Calculated properties

[transition-state theory on r²SCAN+rVV10] clean Cu(111) surface, reaction Ru(tmm)(CO)3 → Ru(tmm)(CO)2* + CO* (Ru(tmm)(CO)3 = tricarbonyl(trimethylenemethane)ruthenium) at a full inhibitor layer of diethyl sulfide (bound by Et2S → C4H9S* + ½ H2; 2.7 per nm²), less one molecule per cell,, 1.48 nm² slab cell, gas phase at 10 Pa (remark: not checked against measurements; the inhibitors move aside, over an unknown barrier; the product can fall back, so it assumes a further step that takes 1 s; with estimated vibrations): log10 of the net rate per site in s⁻¹, ignoring competing reactions (150 °C) = -0.3, log10 of the net rate per site in s⁻¹, ignoring competing reactions (250 °C) = -2.8, log10 of the net rate per site in s⁻¹, ignoring competing reactions (350 °C) = -4.4
[transition-state theory on rev-vdW-DF2//r²SCAN+rVV10] methylated a-SiO2 slab modeling SiOCH, bearing 2.8 Si-CH3 groups and 1.4 OH groups per nm², reaction O-H* + Ru(C6H6)(chd) → O-Ru(C6H6)(chd·H)* (Ru(C6H6)(chd) = (benzene)(1,3-cyclohexadiene)ruthenium) at a full inhibitor layer of bis(dimethylamino)dimethylsilane (bound by SiMe2(NMe2)2 + H* → SiC4H12N* + C2H7N; 0.7 per nm²), 1.45 nm² slab cell, gas phase at 10 Pa (remark: not checked against measurements; a spectator ligand has slipped on or left its metal; one patch of a glass that a learned potential made; the slab may have a lower form; with estimated vibrations): log10 of the net rate per site in s⁻¹, ignoring competing reactions (150 °C) = -22.0, log10 of the net rate per site in s⁻¹, ignoring competing reactions (250 °C) = -18.3, log10 of the net rate per site in s⁻¹, ignoring competing reactions (350 °C) = -16.5
[transition-state theory on optB88-vdW//r²SCAN+rVV10] clean Ru(0001) surface, reaction MoO2Cl2 → MoOCl2* + O* at a full inhibitor layer of butanethiol (bound by BuSH → C4H9S* + ½ H2; 5.7 per nm²), 1.57 nm² slab cell, gas phase at 10 Pa (remark: not checked against measurements; from a constrained structure, not a true saddle; the inhibitors move aside, over an unknown barrier; the product can fall back, so it assumes a further step that takes 1 s; the top may be a constrained point on the way into the layer; with estimated vibrations): log10 of the net rate per site in s⁻¹, ignoring competing reactions (250 °C) = -13.7, log10 of the net rate per site in s⁻¹, ignoring competing reactions (400 °C) = -10.7, log10 of the net rate per site in s⁻¹, ignoring competing reactions (550 °C) = -10.2
[transition-state theory on r²SCAN+rVV10] amorphous TiO2 with 4.1 OH per 100 Å² of surface, reaction O-[C4H12NSi]* + Ru(EtCp)2 → O-Ru(EtCp)* + [C4H12NSi]EtCp* (Ru(EtCp)2 = bis(ethylcyclopentadienyl)ruthenium) at a full inhibitor layer of bis(dimethylamino)dimethylsilane (bound by SiMe2(NMe2)2 + H* → SiC4H12N* + C2H7N; 2.0 per nm²), 1.46 nm² slab cell, gas phase at 10 Pa (remark: not checked against measurements; one patch of a glass that a learned potential made; the product can fall back, so it assumes a further step that takes 1 s; with estimated vibrations): log10 of the net rate per site in s⁻¹, ignoring competing reactions (150 °C) = -35.7, log10 of the net rate per site in s⁻¹, ignoring competing reactions (250 °C) = -31.7, log10 of the net rate per site in s⁻¹, ignoring competing reactions (350 °C) = -28.9
[transition-state theory on optB88-vdW//r²SCAN+rVV10] Cu2O(100) with 5.6 bridging OH per nm² (a model of copper's native oxide), reaction O-H* + SiMe2(NMe2)2 → O-SiMe2(NMe2)* + HNMe2 (SiMe2(NMe2)2 = bis(dimethylamino)dimethylsilane), 1.43 nm² cell, gas at 10 Pa (remark: r2SCAN+rVV10 missed its lab check on sticking probabilities): log10 of the net rate per site in s⁻¹, ignoring competing reactions (150 °C) = -1.4, log10 of the net rate per site in s⁻¹, ignoring competing reactions (250 °C) = -1.7, log10 of the net rate per site in s⁻¹, ignoring competing reactions (350 °C) = -1.9, log10 of the net rate per site in s⁻¹, ignoring competing reactions (450 °C) = -2.0
[transition-state theory on r²SCAN+rVV10] NH2/NH-terminated amorphous Si3N4 (4.3 NH2/nm², 4.3 NH/nm²), reaction [C2H3O2]* + Mo(C6H6)2 → [C2H3O2]Mo(C6H6)* + C6H6 at a full inhibitor layer of acetic acid (bound by AcOH + NH2* → C2H3O2* + NH3; 4.3 per nm²), 1.16 nm² slab cell, gas phase at 10 Pa (remark: not checked against measurements; a structure isn't fully relaxed; from a constrained structure, not a true saddle; its edge-sharing tetrahedra may be unusually reactive; one patch of a glass that a learned potential made; the product can fall back, so it assumes a further step that takes 1 s; the slab has a lower form; the true top may be higher; with estimated vibrations): log10 of the net rate per site in s⁻¹, ignoring competing reactions (150 °C) = -12.1, log10 of the net rate per site in s⁻¹, ignoring competing reactions (250 °C) = -10.3, log10 of the net rate per site in s⁻¹, ignoring competing reactions (350 °C) = -8.2
[transition-state theory on optB88-vdW//r²SCAN+rVV10] amorphous Ta2O5 with an OH density of 4.7 per nm², holding the product of O-H* + MoF6 → O-MoF5* + HF, reaction MoF5* + H2 → MoHF4* + HF, 1.27 nm² slab cell, gas phase at 10 Pa (remark: not checked against measurements; a lower path may exist; one patch of a glass that a learned potential made; the precursor's own reaction is doubtful; the slab has a lower form): log10 of the net rate per site in s⁻¹, ignoring competing reactions (150 °C) = -15.3, log10 of the net rate per site in s⁻¹, ignoring competing reactions (250 °C) = -12.0, log10 of the net rate per site in s⁻¹, ignoring competing reactions (350 °C) = -9.8, log10 of the net rate per site in s⁻¹, ignoring competing reactions (450 °C) = -8.1
[transition-state theory on rev-vdW-DF2//r²SCAN+rVV10] Si(100)-2×1:H, with a single H on every dimer atom, reaction Si-H* + MoCl5 → Si-Cl* + MoHCl4, 1.18 nm² slab cell, gas phase at 10 Pa (remark: this method missed its lab check on sticking probabilities): log10 of the net rate per site in s⁻¹, ignoring competing reactions (150 °C) = -0.5, log10 of the net rate per site in s⁻¹, ignoring competing reactions (250 °C) = -0.5, log10 of the net rate per site in s⁻¹, ignoring competing reactions (350 °C) = -0.5, log10 of the net rate per site in s⁻¹, ignoring competing reactions (450 °C) = -0.5
[transition-state theory on rev-vdW-DF2//r²SCAN+rVV10] amorphous-like RuO2 layer on Ru(0001) with 3.8 surface OH per nm² (modelling Ru's native oxide), reaction O-H* + Ru(tmm)(CO)3 → O-Ru(CO)3(tmm·H)* (Ru(tmm)(CO)3 = tricarbonyl(trimethylenemethane)ruthenium) at a full inhibitor layer of bis(dimethylamino)dimethylsilane (bound by SiMe2(NMe2)2 + H* → SiC4H12N* + C2H7N; 1.9 per nm²), less one molecule per cell,, 1.57 nm² slab cell, gas phase at 10 Pa (remark: not checked against measurements; from a constrained structure, not a true saddle; its electronic state is in doubt; one patch of a glass that a learned potential made; other bonds change too; the product can fall back, so it assumes a further step that takes 1 s; the true top may be higher; with estimated vibrations): log10 of the net rate per site in s⁻¹, ignoring competing reactions (150 °C) = -5.6, log10 of the net rate per site in s⁻¹, ignoring competing reactions (250 °C) = -7.2, log10 of the net rate per site in s⁻¹, ignoring competing reactions (350 °C) = -8.3
[transition-state theory on HSE06-D3(BJ)//r²SCAN+rVV10] hydroxylated monoclinic ZrO2(-111) with 4.5 bridging OH nm⁻², reaction [C6H6N]* + Ru(tmm)(CO)3 → [C6H6N]Ru(tmm)(CO)2* + CO (Ru(tmm)(CO)3 = tricarbonyl(trimethylenemethane)ruthenium) at a full inhibitor layer of aniline (bound by aniline + OH* → C6H6N* + H2O; 2.3 per nm²), less one molecule per cell,, 1.33 nm² slab cell, gas phase at 10 Pa (remark: not checked against measurements; an unconfirmed saddle; the separated products may be too high; with estimated vibrations): log10 of the net rate per site in s⁻¹, ignoring competing reactions (150 °C) = -12.4, log10 of the net rate per site in s⁻¹, ignoring competing reactions (250 °C) = -9.8, log10 of the net rate per site in s⁻¹, ignoring competing reactions (350 °C) = -8.2
[transition-state theory on HSE06-D3(BJ)//r²SCAN+rVV10] amorphous HfO2 with 6.7 OH per 100 Å² of surface, reaction MoCl5 → MoCl4* + Cl* at a full inhibitor layer of ethanol (bound by EtOH + OH* → C2H5O* + H2O; 5.9 per nm²), 1.19 nm² slab cell, gas phase at 10 Pa (remark: not checked against measurements; a product has no bond to the surface, and might desorb; a surface atom is drawn up, over an unknown barrier; from a constrained structure, not a true saddle; its electronic state is in doubt; one patch of a glass that a learned potential made; the product can fall back, so it assumes a further step that takes 1 s; with estimated vibrations): log10 of the net rate per site in s⁻¹, ignoring competing reactions (250 °C) = -5.2, log10 of the net rate per site in s⁻¹, ignoring competing reactions (400 °C) = -4.5, log10 of the net rate per site in s⁻¹, ignoring competing reactions (550 °C) = -4.8
[transition-state theory on r²SCAN+rVV10] clean TiN(100), reaction Mo(PhEt)2 → C16H19Mo* + H* (by C-H scission, on the surface's metal atoms; Mo(PhEt)2 = bis(ethylbenzene)molybdenum) at a full inhibitor layer of pyridine (bound by pyridine → C5H4N* + ½ H2; 4.5 per nm²), less one molecule per cell,, 1.78 nm² slab cell, gas phase at 10 Pa (remark: not checked against measurements; a structure isn't fully relaxed; an unconfirmed saddle; assumes that the H is carried off; other bonds change too; with estimated vibrations): log10 of the net rate per site in s⁻¹, ignoring competing reactions (150 °C) = -18.2, log10 of the net rate per site in s⁻¹, ignoring competing reactions (250 °C) = -15.1, log10 of the net rate per site in s⁻¹, ignoring competing reactions (350 °C) = -12.9
[transition-state theory on rev-vdW-DF2//r²SCAN+rVV10] amorphous Al2O3 with 7.2 OH per 100 Å² of surface, reaction [CHO2]* + MoO2Cl2 → Cl* + [CHO2]MoO2Cl* at a full inhibitor layer of HCOOH (bound by HCOOH + OH* → CHO2* + H2O; 4.5 per nm²), 1.11 nm² slab cell, gas phase at 10 Pa (remark: not checked against measurements; an unconfirmed saddle; one patch of a glass that a learned potential made; other bonds change too; the product can fall back, so it assumes a further step that takes 1 s; the slab has a lower form; with estimated vibrations): log10 of the net rate per site in s⁻¹, ignoring competing reactions (250 °C) = -11.0, log10 of the net rate per site in s⁻¹, ignoring competing reactions (400 °C) = -11.7, log10 of the net rate per site in s⁻¹, ignoring competing reactions (550 °C) = -12.1
[transition-state theory on optB88-vdW//r²SCAN+rVV10] clean W(110) surface, reaction Mo(cht)(CO)3 → Mo(cht)(CO)2* + CO* (Mo(cht)(CO)3 = tricarbonyl(cycloheptatriene)molybdenum), 1.13 nm² slab cell, gas phase at 10 Pa (remark: r2SCAN+rVV10 missed its lab check on sticking probabilities; the adsorbed molecule has a nearly broken bond; the product can fall back, so it assumes a further step that takes 1 s; with estimated vibrations): log10 of the net rate per site in s⁻¹, ignoring competing reactions (150 °C) = 3.9, log10 of the net rate per site in s⁻¹, ignoring competing reactions (250 °C) = 3.1, log10 of the net rate per site in s⁻¹, ignoring competing reactions (350 °C) = 2.6, log10 of the net rate per site in s⁻¹, ignoring competing reactions (450 °C) = 2.1
[transition-state theory on optB88-vdW//r²SCAN+rVV10] clean Mo(110) surface, reaction Ru(tmm)(CO)3 → C7H5O3Ru* + H* (by C-H scission; Ru(tmm)(CO)3 = tricarbonyl(trimethylenemethane)ruthenium) at a full inhibitor layer of butanal (bound by butanal → C4H7O* + ½ H2; 5.9 per nm²), 1.54 nm² slab cell, gas phase at 10 Pa (remark: not checked against measurements; a higher saddle may lie on the way; an unconfirmed saddle; assumes that the H is carried off; the inhibitors move aside, over an unknown barrier; with estimated vibrations): log10 of the net rate per site in s⁻¹, ignoring competing reactions (150 °C) = -35.1, log10 of the net rate per site in s⁻¹, ignoring competing reactions (250 °C) = -29.0, log10 of the net rate per site in s⁻¹, ignoring competing reactions (350 °C) = -24.8